DFT results

Within r2SCAN+D3(BJ), the (11-20) Rb$_{2}$K$_{2}$CdP$_{2}$ surface (space group R-3m, no. 166) (5.8 Å film) is found to have a conduction band minimum below the vacuum level of 1.15 eV.
the (0 1 0) YCuSTe surface (space group P2$_{1}$/c, no. 14) (11.0 Å film) was studied in HISS+SOC, where its conduction band minimum below the vacuum level equals 4.53 eV.
Within PBEsol, the (11-20) Sr$_{2}$SbBr surface (space group R-3m, no. 166) (7.1 Å film) is found to have a conduction band minimum below the vacuum level of 3.19 eV.
Within r2SCAN+SOC, the (010) surface of Ga2Al2NP3 (space group Cm) (3.7 Å film) is found to have a conduction band minimum below the vacuum level of 3.35 eV.
the (1 1 0) ordered PbSnS$_{1.5}$Se$_{0.5}$ surface (space group P4mm, no. 99) (14.7 Å film) was studied in r2SCAN, where its conduction band minimum below the vacuum level equals 3.40 eV.
the (0 1 0) MgZn$_{2}$Se$_{2}$Te surface (space group Cm, no. 8) (8.3 Å film) was studied in r2SCAN, where its conduction band minimum below the vacuum level equals 3.30 eV.
Within PBEsol, the (1 0 0) BaCuSF surface (space group P4/nmm, no. 129) (8.1 Å film) is found to have a conduction band minimum below the vacuum level of 1.87 eV.
Within HSE06, the (1 0 0) Pb$_{2}$AuI$_{7}$ surface (space group P-1, no. 2) (4.3 Å film) is found to have a conduction band minimum below the vacuum level of 4.98 eV.
The (010) surface of Ag2HgGeS3Te (space group Cm) (8.0 Å film) was studied in HISS, where its conduction band minimum below the vacuum level equals 4.19 eV.
Within HSE06, the (11-20) CsCaInBr$_{6}$ surface (space group P312, no. 149) (7.2 Å film) is found to have a conduction band minimum below the vacuum level of 3.89 eV.
Within GAM, a sheet of Hf2S3Se (space group Pm) (2 layers) (remark: doubtful) is found to have a conduction band minimum below the vacuum level of 4.88 eV.
the (0 1 0) Na$_{5}$InO$_{4}$ surface (space group Pmmn, no. 59) (11.4 Å film) was studied in r2SCAN+rVV10, where its conduction band minimum below the vacuum level equals 2.04 eV.